Calculated properties

PBE+D3 run on SbInSe2Te, sheet (remark: doubtful) finished: electron affinity (EA) = 4.93 eV
DFT-HSE06 run on tungsten disulfide, two-dimensional (2D) nanosheet, ε_biax = +1.5% in plane finished: electron affinity (EA) = 3.89 eV
PBE+D3(BJ) run on antimony telluride, two-dimensional (2D) nanosheet finished: electron affinity (EA) = 4.25 eV
PW91 run on ordered Mo₀.₂₅W₀.₇₅S₀.₅Se₁.₅, two-dimensional (2D) nanosheet, ε_biax = -1% in plane (remark: doubtful) finished: electron affinity (EA) = 3.86 eV
PW91 run on ordered Mo₀.₅W₀.₅Se₂, two-dimensional (2D) nanosheet finished: electron affinity (EA) = 3.80 eV
DFT-PBEsol run on Bi3SbSe6, sheet finished: electron affinity (EA) = 5.09 eV
DFT-r2SCAN run on InSbSTe2, sheet (remark: doubtful) finished: electron affinity (EA) = 5.09 eV
DFT-PBEsol run on MoSeTe, two-dimensional (2D) nanosheet (remark: doubtful) finished: electron affinity (EA) = 3.45 eV
DFT-HSE06 run on BiSbSeTe₂, two-dimensional (2D) nanosheet finished: electron affinity (EA) = 4.44 eV
rSCAN run on BiInSeTe₂, two-dimensional (2D) nanosheet (remark: doubtful) finished: electron affinity (EA) = 4.91 eV
PBE0@PBE run on antimony trioxide, two-dimensional (2D) nanosheet finished: electron affinity (EA) = 2.03 eV
DFT-r2SCAN run on ordered Hf₀.₅Zr₀.₅S₂, two-dimensional (2D) nanosheet, ε_biax = +3% in plane finished: electron affinity (EA) = 5.06 eV
HSE06@PBE run on Al₃P₂N, two-dimensional (2D) nanosheet finished: electron affinity (EA) = 2.52 eV
RPBE run on NiTiO2Br2, sheet (remark: doubtful) finished: electron affinity (EA) = 5.69 eV
HSEsol run on BiGe₂SbS₅, two-dimensional (2D) nanosheet, ε_biax = +0.75% in plane (remark: doubtful) finished: electron affinity (EA) = 5.04 eV
DFT-PBEsol run on WSeS, sheet (remark: doubtful) finished: electron affinity (EA) = 3.65 eV
PBE0@PBE run on WMo₂S₄TeSe, two-dimensional (2D) nanosheet, ε_biax = -1.5% in plane (remark: doubtful) finished: electron affinity (EA) = 2.87 eV
DFT-HSE06 run on InCl3, sheet finished: electron affinity (EA) = 3.64 eV
DFT (LDA) run on indium monoselenide, two-dimensional (2D) nanosheet finished: electron affinity (EA) = 4.46 eV
DFT-PBEsol run on SnBi₂Te₄, two-dimensional (2D) nanosheet finished: electron affinity (EA) = 4.38 eV
DFT (LDA) run on antimony trisulfide, two-dimensional (2D) nanosheet, uniaxial Δa/a0 = +1.2%, with a the shortest lattice vector finished: electron affinity (EA) = 5.24 eV
PW91 run on antimony selenide, two-dimensional (2D) nanosheet finished: electron affinity (EA) = 5.03 eV
DFT-r2SCAN run on Mo₃S₄Se₂, two-dimensional (2D) nanosheet, ε_biax = -0.5% in plane (remark: doubtful) finished: electron affinity (EA) = 4.48 eV
DFT-r2SCAN run on ZrTiP2Cl2, sheet (remark: doubtful) finished: electron affinity (EA) = 5.67 eV